DFT results

When NbTa₂W₃ in P4/mmm, No. 123 is calculated with PET-MAD-S 1.6 (machine-learned potential), the bulk modulus B is 177 GPa.

When ordered Cd₂PbSe₂.₅Te₀.₅ in P3m1, No. 156 (under an applied pressure of 0.5 GPa) is calculated with r2SCAN0, the calculated VBM–CBM gap is 1.80 eV.

We ran PBEsol on AsBaGaRh₂ in I4mm, No. 107 (ε_biax = +1% in the (100) plane) (remark: without LO-TO splitting) and found that its highest Γ-point phonon frequency is 266 cm⁻¹.

When MoRh₃Ru₃W in Amm2, No. 38 is calculated with r2SCAN, the calculated VBM–CBM gap is 0.00 eV.

We ran HSE06 on Ca₂Rh in I4/mmm, No. 139 (remark: doubtful: it includes the strain energy of another functional's geometry) and found that its E_form is -0.36 eV/atom.

When ordered In₀.₇₅Ga₀.₂₅Te₀.₅Se₀.₅ in R3m, No. 160 (strained +1.5% in shear between [11̄00] and [112̄0]) is calculated with PET-MAD-S 1.6+D3(BJ) (machine-learned potential) (remark: without LO-TO splitting), the highest Γ-point phonon frequency is 248 cm⁻¹.

We ran PET-OMat-S+D3(BJ) (machine-learned potential) on Al3BN2P2 in P-4m2 (+2.4% biaxial strain in the (001) plane, other dimensions held) and found that its lowest zone-center optical phonon frequency (negative if imaginary) is 174.0 cm⁻¹.

When ordered MgAg₂SiSe₂.₅S₁.₅ in P1, No. 1 is calculated with PBEsol, the bulk modulus B is 55 GPa.